DFT results

CoNi2Rh (space group Pmm2, No. 25)
functional: r2SCAN
saturation magnetisation μ_0M_s: 1.10 T
spin polarisation P(EF): -65 %

KPdF6 (space group R-3m, No. 166)
functional: r2SCAN
saturation magnetisation μ_0M_s: 0.10 T
spin polarisation P(EF): -100 %

NiPdPuO6 (space group P-31c, No. 163)
functional: r²SCAN+U
saturation magnetisation μ_0M_s: 0.45 T

PbIr2O6 (space group P-31m)
functional: r2SCAN
saturation magnetisation μ_0M_s: 0.19 T
spin polarisation P(EF): 67 %